Calculated properties

transition-state theory on r2SCAN+rVV10 run on bare Ru(0001), reaction Ru(EtCp)2 → C14H17Ru* + H* (by C-H scission; Ru(EtCp)2 = bis(ethylcyclopentadienyl)ruthenium) at a full inhibitor layer of butylsilane (bound by SiH3(nBu) → SiC4H10* + H2; 6.3 per nm²), 1.57 nm² cell, gas at 10 Pa (remark: not checked against measurements; a surface atom is drawn up, over an unknown barrier; from a constrained structure, not a true saddle; the final products' energy is unknown; the reference layer relaxed to a lower form; with estimated vibrations) finished: log10 of the net rate per site in s⁻¹ at 150 °C, ignoring competing reactions = -71.0, log10 of the net rate per site in s⁻¹ at 250 °C, ignoring competing reactions = -57.8, log10 of the net rate per site in s⁻¹ at 350 °C, ignoring competing reactions = -48.7
transition-state theory on optB88-vdW//r2SCAN+rVV10 run on clean W(110) surface, reaction MoCl5 → MoCl4* + Cl* at a full inhibitor layer of pinacolborane (bound by HBpin → BC6H12O2* + ½ H2; 2.7 per nm²), 1.48 nm² periodic slab, gas held at 10 Pa (remark: not checked against measurements; each molecule is taken to wait as the bound ion; from a constrained structure, not a true saddle; the adsorbed precursor is ionized, so this holds only at about one per cell; the inhibitors move aside, over an unknown barrier; the rate leaves out the wait in a deeper state, so may be far too fast; the top may be a constrained point on the way into the layer; with estimated vibrations) finished: log10 of the net rate per site in s⁻¹ at 250 °C, ignoring competing reactions = -0.9, log10 of the net rate per site in s⁻¹ at 400 °C, ignoring competing reactions = 2.0, log10 of the net rate per site in s⁻¹ at 550 °C, ignoring competing reactions = 2.8
transition-state theory on optB88-vdW//r2SCAN+rVV10 run on clean Cu(111) surface, reaction HfCl4 → HfCl3* + Cl* at a full inhibitor layer of butylamine (bound by BuNH2 → C4H10N* + ½ H2; 6.1 per nm²), 1.48 nm² periodic slab, gas held at 10 Pa (remark: not checked against measurements; a product has no bond to the surface, and might desorb; an inhibitor lifts off the surface, over an unknown barrier; from a constrained structure, not a true saddle; includes a rearrangement of the surface; the inhibitors move aside, over an unknown barrier; the top may be a constrained point on the way into the layer; with estimated vibrations) finished: log10 of the net rate per site in s⁻¹ at 150 °C, ignoring competing reactions = -8.4, log10 of the net rate per site in s⁻¹ at 250 °C, ignoring competing reactions = -6.9, log10 of the net rate per site in s⁻¹ at 350 °C, ignoring competing reactions = -5.9
transition-state theory on HSE06-D3(BJ)//r2SCAN+rVV10 run on a-HfO2 with an OH site density of 6.7 sites/nm², reaction MoCl5 → MoCl4* + Cl* at a full inhibitor layer of acetylacetone (enol) (bound by Hacac + OH* → C5H7O2* + H2O; 3.3 per nm²), 1.19 nm² periodic slab, gas held at 10 Pa (remark: not checked against measurements; an electron may have moved between the precursor and the surface; from a constrained structure, not a true saddle; in the adsorbed product the ligand only bridges to the surface; its electronic state is in doubt; one patch of a glass that a learned potential made; the adsorbed precursor is ionized, so this holds only at about one per cell; the product can fall back, so it assumes a further step that takes 1 s; the top may be a constrained point on the way into the layer; the top of the way in, as none of the reaction's own was located; with estimated vibrations) finished: log10 of the net rate per site in s⁻¹ at 250 °C, ignoring competing reactions = -16.5, log10 of the net rate per site in s⁻¹ at 400 °C, ignoring competing reactions = -16.0, log10 of the net rate per site in s⁻¹ at 550 °C, ignoring competing reactions = -15.6
transition-state theory on r2SCAN+rVV10 run on methylated amorphous SiO2 (a model of SiOCH), with 2.8 Si-CH3 and 1.4 OH per nm², reaction CoCp(CO)2 → Co(C5H5)(CO)* + CO (CoCp(CO)2 = dicarbonyl(cyclopentadienyl)cobalt) at a full inhibitor layer of acetic acid (bound by AcOH + OH* → C2H3O2* + H2O; 0.7 per nm²), 1.45 nm² cell, gas at 10 Pa (remark: not checked against measurements; one patch of a glass that a learned potential made; the slab may have a lower form; with estimated vibrations) finished: log10 of the net rate per site in s⁻¹ at 150 °C, ignoring competing reactions = -18.3, log10 of the net rate per site in s⁻¹ at 250 °C, ignoring competing reactions = -14.9, log10 of the net rate per site in s⁻¹ at 350 °C, ignoring competing reactions = -12.6
transition-state theory on optB88-vdW//r2SCAN+rVV10 run on TiN(111) slab with F adatoms filling all the positions that would continue the N sublattice, reaction F* + MoOCl4 → Cl* + MoOFCl3, 0.93 nm² periodic slab, gas held at 10 Pa (remark: r2SCAN+rVV10 missed its lab check on sticking probabilities; a lower path may exist; a structure isn't fully relaxed; an upper limit; includes a rearrangement of the surface; its electronic state is in doubt; other bonds change too; the path was followed in a higher electronic state; the product isn't quite the equation's; the saddle may be that of another motion; with estimated vibrations) finished: log10 of the net rate per site in s⁻¹ at 150 °C, ignoring competing reactions = 3.9, log10 of the net rate per site in s⁻¹ at 250 °C, ignoring competing reactions = 3.0, log10 of the net rate per site in s⁻¹ at 350 °C, ignoring competing reactions = 2.4, log10 of the net rate per site in s⁻¹ at 450 °C, ignoring competing reactions = 1.9